[rev-vdW-DF2] otherwise H-covered Si(110), band of the Ge-Cl stretch of Cl bonded to Ge (one mode per cell) at the reacting site before the step Cl* + H* → HCl(g) (at two top atoms that face each other across a trough (Ge-Cl and Ge-H)), 1.3 nm² cell (remark: not checked against measurements): IR intensity per cell with the field normal to the surface = 9.6 km/mol
[rev-vdW-DF2] α-cristobalite SiO2(101) with 4.9 single silanols per nm², band of the O-C stretch of CH3 bonded to O (mixed with the Hf-O stretch of O bonded to C and Hf; the highest in wavenumber of 3 such; one mode per cell) at the reacting site before the step O-Hf(OMe)3* + H2O → O-Hf(OH)(OMe)2* + MeOH (earlier: Hf(OMe)4 monomer binds at O-H and loses OMe as MeOH), 1.6 nm² cell (remark: not checked against measurements): IR intensity per cell with the field normal to the surface = 150 km/mol
[GGA-PBEsol] Ru(0001)-(2×2)-O (hcp hollow, 1/4 ML), band of the skeletal bend at C bonded to two C and three Ru (one mode per cell) at the reacting site after the step RuCp2 → C10H9Ru* + H* (RuCp2 dissociates at a C-H bond of a ring), A_cell = 1.0 nm² (remark: not checked against measurements; the product may have lower forms): IR intensity per cell with the field normal to the surface = 0.0 km/mol
[rev-vdW-DF2] Mo(110) (clean), band of the in-plane vibration of H bonded to three Mo (mixed with the up-and-down vibration of H bonded to three Mo; 2 modes per cell) at the reacting site after the step NH3 → NH2* + H* (NH3 dissociates at a bond to H), A_cell = 1.1 nm² (remark: not checked against measurements; the product may have lower forms): IR intensity per cell with the field normal to the surface = 0.4 km/mol
[r2SCAN+rVV10] β-Si3N4(0001) with 6.0 NH2 and 6.0 NH per nm², band of the antisymmetric N-H stretch of weakly hydrogen-bonded NH2 bonded to Si (5 modes per cell) at the reacting site before the step Ru(dmbd)(CO)3 → Ru(dmbd)(CO)2* + CO (dmbd = 2,3-dimethylbutadiene), 1.5 nm² cell (remark: not checked against measurements): IR intensity per cell with the field normal to the surface = 19 km/mol
[r2SCAN+rVV10] Si₀.₅Ge₀.₅(100) bearing OH at the Si end and H at the Ge end of each dimer, zigzagging along the dimer row, band of the Si-O stretch of OH bonded to Si (mixed with the bend of OH bonded to Si; motion of the slab's own bonds; the higher in wavenumber of 2 such; 3 modes per cell) at the reacting site before the step O-H* + HfCl4 → O-HfCl3* + HCl, A_cell = 1.2 nm² (remark: not checked against measurements; one random arrangement of the alloy): IR intensity per cell with the field normal to the surface = 8.1 km/mol
[r2SCAN+rVV10] bare Ir(111), band of the antisymmetric deformation of GeH3 bonded to Ir (2 modes per cell) at the reacting site after the step GeH4 → GeH3* + H*, 1.0 nm² cell (remark: not checked against measurements; the product may have lower forms): IR intensity per cell with the field normal to the surface = 0.1 km/mol
[GGA-PBEsol] amorphous InGaZnO4 with 6.9 OH per nm², band of the Ga-O stretch of OH bonded to Ga (one mode per cell) at the reacting site before the step O-H* + O-Si(SiCl3)Cl2* → (O)2Si(SiCl3)Cl* + HCl (earlier: Si2Cl6 binds at O-H and loses Cl as HCl; SiCl3 = trichlorosilyl), 1.2 nm² cell (remark: not checked against measurements; one small patch, and a learned potential made the glass; rough, from few k-points): per-cell infrared absorption intensity summed over x and y in the surface plane = 92 km/mol
[r2SCAN+rVV10] AlN(101̄0) with all Al on-top sites singly occupied by OH and all N on-top sites by H, band of the Al-O stretch of O bonded to Al and Hf (mixed with the Hf-O stretch of O bonded to Al and Hf; one mode per cell) at the reacting site after the step O-H* + HfCl4 → O-HfCl3* + HCl, A_cell = 0.9 nm² (remark: not checked against measurements; the product may have lower forms): IR intensity per cell with the field normal to the surface = 170 km/mol
[r2SCAN+rVV10] bare germanium (001) surface with a 2×1 reconstruction, band of the bend of GeH bonded to three Ge (2 modes per cell) at the reacting site after the step Si2H6(g) → Si2H5* + H* (at neighbouring atoms of two dimers in one row (bare Ge and bare Ge)), A_cell = 2.6 nm² (remark: not checked against measurements; the product may have lower forms): IR intensity per cell with the field normal to the surface = 0.2 km/mol
[r2SCAN+rVV10] hydroxylated α-Al₂O₃(0001) slab bearing 15.3 bridging OH per square nanometer of surface, band of the Al-O stretch of OH bonded to two Al (the higher in wavenumber of 2 such; one mode per cell) at the reacting site after the step O-SiMe3* + TiCl4 → O-TiCl3* + SiMe3Cl (earlier: SiMe3(NMe2) binds at O-H and loses NMe2 as HNMe2), A_cell = 1.4 nm² (remark: not checked against measurements; the product may have lower forms; less sure, as it couples to atoms that were held): IR intensity per cell with the field normal to the surface = 6.2 km/mol